Rb2CsTeH (No. 123)
functional: mTASK
orientationally averaged effective hole mass (harmonic average): 1.099 mₑ

AsSeBr (No. 11)
functional: r2SCAN+D3(BJ)
orientationally averaged effective hole mass (harmonic average): 1.142 mₑ

In2GaAlSb4 (No. 8)
functional: MVS
orientationally averaged effective hole mass (harmonic average): 0.191 mₑ

MgHg3S2SeTe (Cm)
functional: PBEsol+D3(BJ)
remark: doubtful: it relaxed to a cell whose proportions differ from the given one's by over 8%
orientationally averaged effective hole mass (harmonic average): 0.122 mₑ
excess enthalpy over a mechanical mixture of Cm Hg4S2SeTe and Cm Mg4S2SeTe: -0.204 meV per atom

AuCuInGaTe2Se2 (No. 1)
functional: HSE06 hybrid DFT
orientationally averaged effective hole mass (harmonic average): 0.161 mₑ
excess enthalpy over a mechanical mixture of I-4 AuCuInGaTe4 and I-4 AuCuInGaSe4: 10.11 meV per atom

MgHgZnS3 (P3m1)
functional: DFT (PBEsol)
orientationally averaged effective hole mass (harmonic average): 0.346 mₑ
VRH shear modulus G: 20.04 GPa
Young's modulus (Voigt–Reuss–Hill average): 54.42 GPa
elastic stiffness coefficient c11: 95.36 GPa
elastic stiffness coefficient c12: 50.18 GPa

CaInVF6 (No. 149)
functional: r2SCAN meta-GGA
orientationally averaged effective hole mass (harmonic average): 3.087 mₑ
maximum local spin moment: 1.649 Bohr magnetons

RbScGeBr2Cl4 (No. 5)
functional: r2SCAN meta-GGA
remark: doubtful
orientationally averaged effective hole mass (harmonic average): 4.578 mₑ